MnPt5 (Cmmm) / HISS / calculated energy band gap: 0.0 eV
Cr3N2 (R-3m), on the lattice of Mo3N2 / DFT (PBEsol) / lowest zone-centre optic mode frequency (negative when imaginary): 130.6 cm-1
CdAl2SeTe3 (#1), uniaxially strained by +3% along [010] / r2SCAN meta-GGA / largest Te–ligand distance in the first coordination shell: 2.856 Å / mean strain normal to the load axis: -0.908 %
rhombohedral BiAlO3, ε_biax = +0.8% in the (11-20) plane / DFT (PBEsol) / low-frequency dielectric constant: 51; vs observed: unstrained BiAlO3 (rhombohedral, R3c): static permittivity 94.2 (ceramic, 298 K)
MoPt2 (#71), ε_biax = +1.6% in the (100) plane / MEAM (force field) / lowest zone-centre optic mode frequency (negative when imaginary): 68.11 cm-1
RbAg3Te2 (#164), ε_biax = +1.6% in the (0001) plane / RS-DDH / calculated minimum direct energy gap: 3.216 eV
antiperovskite Mg3NBi, P = 5 GPa / PET-OMat-S+D3(BJ) (machine-learned potential) / volume per atom: 16 A^3/atom
Ba2Nb2O7 (C2/m), -1.5% uniaxial strain along [010] / r2SCAN meta-GGA / low-frequency dielectric constant: 8